DFT results

- tetragonal Al₂GaN₃ (space group No. 139), +3% uniaxial strain along [100], other dimensions held: DFT (PBEsol) mean nearest-neighbor separation 2.036 Å, distance from gallium to the closest atom in its first coordination shell 2.086 Å, longest Ga bond length in the first coordination shell 2.091 Å
- Al2AsSb (space group P-4m2), +1.5% biaxial strain in the (001) plane: GW (G0W0@PBE) theoretical direct band gap 1.212 eV